Computed values

r²SCAN+D4 run on trigonal Te in P3121 finished: total magnetic moment per atom = 0.0 μB/atom
PBEsol run on CaMg6B2 in P3m1 finished: total magnetic moment per atom = 0.0 μB/atom
PBE run on TaPt2Cu in Pmmn finished: total magnetic moment per atom = 0.0 μB/atom
r2SCAN run on AcB2C2 in I4/mcm finished: total magnetic moment per atom = 0.0 μB/atom
r²SCAN+rVV10 run on antimony(III) iodide (SbI3) in Cc finished: total magnetic moment per atom = 0.0 μB/atom
r2SCAN run on Ni3Cd2S2 in R-3m finished: total magnetic moment per atom = 0.0 μB/atom
r²SCAN+rVV10 run on Li2Tl2Sn7Se9 in Imm2 finished: total magnetic moment per atom = 0.0 μB/atom
r²SCAN+rVV10 run on TlCuHfS3 in Cmcm finished: total magnetic moment per atom = 0.0 μB/atom
r2SCAN run on ScZn2 in P63/mmc finished: total magnetic moment per atom = 0.0 μB/atom
r2SCAN run on MgCu2CdSb2 in P-4m2 finished: total magnetic moment per atom = 0.0 μB/atom
r²SCAN+rVV10 run on KHgCl in P4/nmm finished: total magnetic moment per atom = 0.0 μB/atom
r²SCAN+rVV10 run on HgGa2Te2Br4 in P2/m finished: total magnetic moment per atom = 0.0 μB/atom
r2SCAN run on AgPbF3 in R3c finished: total magnetic moment per atom = 0.0 μB/atom
r2SCAN run on Ho3ScAs4 in Pm-3m (remark: 4f moments left out) finished: total magnetic moment per atom = 0.0 μB/atom
optB86b-vdW run on AgTiO2F in I4/mcm finished: total magnetic moment per atom = 0.0 μB/atom
r2SCAN run on Ni2SbTe2 in P63/mmc finished: total magnetic moment per atom = 0.0 μB/atom
r2SCAN run on K2ZrAs2O6 in R-3m finished: total magnetic moment per atom = 0.0 μB/atom
r2SCAN run on Ra2BeF6 in P-3m1 finished: total magnetic moment per atom = 0.0 μB/atom
r2SCAN run on CuGaGe2P4 in I-42m finished: total magnetic moment per atom = 0.0 μB/atom
r²SCAN+rVV10 run on Sn2SiO4 in Cmcm finished: total magnetic moment per atom = 0.0 μB/atom
r2SCAN run on Hf2Ti2Nb3H in I-4m2 finished: total magnetic moment per atom = 0.0 μB/atom
r2SCAN run on tolovkite (IrSbS) in P213 finished: total magnetic moment per atom = 0.0 μB/atom
r2SCAN run on PtCdSn in P4/nmm finished: total magnetic moment per atom = 0.0 μB/atom
vdW-DF-cx run on joséite-B (Bi4Te2S) finished: total magnetic moment per atom = 0.0 μB/atom